r2SCAN+rVV10 gives a free-standing (10-10) film of 6 cation layers cut from wurtzite (P63mc) GaN (2×1 cell, bare, doped with 1 Y for Ga per 33 Å² cell, dopants in the middle layers) (remark: not checked against measurements) a mean effective coordination number of Y of 4.0, a mean bond length of Y of 2.205 Å, a mean Bader charge of Y of 2.00 e and a mean change in the bond vectors far from the dopants of 0.02 Å.

DFT (LDA) gives rock-salt MgO with 2 Sc for Mg and 2 Li for Mg in 16 formula units (lowest arrangement found, stress-free, space group C2/m, pseudocubic axes a ≤ b ≤ c) (remark: not checked against measurements) a lattice constant a of 4.161 Å, a lattice constant b of 4.193 Å, a lattice constant c of 4.193 Å, a volume per formula unit of 18.29 Å³ and a largest deviation of a cell angle from 90° of 0.1 degrees.

DFT-r2SCAN gives Ti replacing Si at the coincidence interface between Si-terminated CoSi2(111) and Si-terminated 3C-SiC(111) (one solute atom per 1.10 nm², matched at 9:13 surface cells, rotated by 13.9°, SiC strained by 1.5% and 1.5%) (remark: not checked against measurements; an idealized interface, with no sites tried inside the SiC) a free-surface segregation energy from a substitutional site in bulk CoSi2 (negative if bound) (solute on the CoSi2 fracture surface) of -0.42 eV.

r2SCAN-D4//ωB97X-D3(BJ) predicts that the ligand-exchange pathway from Ru(CH3)2Cl2 + Al(CH3)3 to Ru(CH3)3Cl + Al(CH3)2Cl in the gas phase (remark: not checked against measurements) has a reaction enthalpy at 298 K of -74.8 kJ/mol.